gaseous NiI(NH2), name: amidoiodonickel by PBE0-D3(BJ)//ωB97X-D3(BJ) (remark: not checked against measurements; a ground state's spin is unsure) → adiabatic ionization energy (rearranged cation) 9.16 eV
gaseous CrO2I2, name: diiododioxochromium by CCSD(T)//ωB97X-D3(BJ) (remark: not checked against measurements; a large triples correction; spin-contaminated) → adiabatic ionization energy (rearranged cation) 10.05 eV, electron affinity E(optimized neutral) − E(optimized anion) 3.65 eV
gaseous MoF4(OH), name: tetrafluoro(hydroxo)molybdenum by B2GP-PLYP-D3(BJ)//ωB97X-D3(BJ) (remark: not checked against measurements; a structure keeps a stray imaginary mode) → adiabatic IE 9.43 eV
gaseous n-C3F7, name: heptafluoropropyl radical by ωB97M-V//ωB97X-D3(BJ) → adiabatic IE 9.04 eV, electron affinity E(optimized neutral) − E(optimized anion) 2.04 eV
gaseous CHClI, name: chloroiodomethyl radical by PBE0-D3(BJ)//ωB97X-D3(BJ) → adiabatic IE 8.05 eV
gaseous CF3N by ωB97M-V//ωB97X-D3(BJ) (remark: not checked against measurements) → adiabatic ionization energy (rearranged cation) 11.07 eV
gaseous WCl5(OiPr), name: pentachloro(isopropoxo)tungsten by r²SCAN-D4//ωB97X-D3(BJ) (remark: not checked against measurements; the ion is at best metastable) → adiabatic IE 9.44 eV
gaseous ZnMe(NH3), name: ammine(methyl)zinc by ωB97M-V//ωB97X-D3(BJ) (remark: not checked against measurements) → adiabatic IE 4.94 eV
gaseous Mg(NMe2)(OH), name: (dimethylamido)(hydroxo)magnesium by r²SCAN-D4//ωB97X-D3(BJ) (remark: not checked against measurements; a structure keeps a stray imaginary mode) → adiabatic IE 7.14 eV
gaseous BCl2, name: boron dichloride by PBE0-D3(BJ)//ωB97X-D3(BJ) → adiabatic IE 7.44 eV
gaseous ZnCl2(PH3), name: dichloro(phosphine)zinc by r²SCAN-D4//ωB97X-D3(BJ) (remark: not checked against measurements; DFT may falsely share the charge between the ion's pieces) → IP_ad (cation is a complex of weakly interacting fragments) 9.41 eV
gaseous ReO3F, name: fluorotrioxorhenium by B2GP-PLYP-D3(BJ)//ωB97X-D3(BJ) (remark: not checked against measurements) → adiabatic IE 12.39 eV, electron affinity (vertical) 0.74 eV, electron affinity E(optimized neutral) − E(optimized anion) 1.59 eV, anion VDE 2.37 eV
gaseous VCl2(SH), name: dichloro(sulfanyl)vanadium by ωB97M-V//ωB97X-D3(BJ) (remark: not checked against measurements) → adiabatic IE 9.12 eV
gaseous TaF4(CO), name: carbonyltetrafluorotantalum by ωB97M-V//ωB97X-D3(BJ) (remark: not checked against measurements) → adiabatic IE 7.27 eV
gaseous TiCl3(OH2), name: aquatrichlorotitanium by ωB97M-V//ωB97X-D3(BJ) (remark: not checked against measurements) → adiabatic IE 7.82 eV
gaseous AlMe(NMe2)2, name: bis(dimethylamido)(methyl)aluminium by PBE0-D3(BJ)//ωB97X-D3(BJ) (remark: not checked against measurements) → adiabatic IE 7.36 eV
gaseous BMeF, name: fluoro(methyl)boron by r²SCAN-D4//ωB97X-D3(BJ) → adiabatic IE 7.04 eV
gaseous P(tBu)Cl2, name: (tert-butyl)dichlorophosphine by CCSD(T)//ωB97X-D3(BJ) (remark: not checked against measurements) → adiabatic IE 8.73 eV, electron affinity E(optimized neutral) − E(optimized anion) 0.77 eV, anion VDE 2.68 eV
gaseous Co(C2Me2)(CO), name: (2-butyne)(carbonyl)cobalt by ωB97M-V//ωB97X-D3(BJ) (remark: not checked against measurements) → adiabatic IE 5.91 eV
gaseous CCl2I2, name: dichlorodiiodomethane by PBE0-D3(BJ)//ωB97X-D3(BJ) (remark: not checked against measurements) → adiabatic ionization energy (rearranged cation) 9.00 eV, electron affinity (vertical) 1.18 eV, electron affinity E(optimized neutral) − E(optimized anion) 1.95 eV, anion VDE 2.78 eV
gaseous Rh(CO)(PH3), name: carbonyl(phosphine)rhodium by r²SCAN-D4//ωB97X-D3(BJ) (remark: not checked against measurements; a ground state's spin is unsure) → adiabatic IE 6.97 eV
gaseous CFCl2Br, name: bromodichlorofluoromethane by B2GP-PLYP-D3(BJ)//ωB97X-D3(BJ) (remark: not checked against measurements) → IP_ad (cation is a complex of weakly interacting fragments) 10.38 eV, electron affinity E(optimized neutral) − E(optimized anion) 1.26 eV
gaseous GaMe2(NHMe), name: dimethyl(methylamido)gallium by CCSD(T)//ωB97X-D3(BJ) (remark: not checked against measurements) → adiabatic IE 8.02 eV
gaseous GaCl(dmae), name: chloro(2-dimethylaminoethoxo)gallium by ωB97M-V//ωB97X-D3(BJ) (remark: not checked against measurements) → adiabatic IE 6.09 eV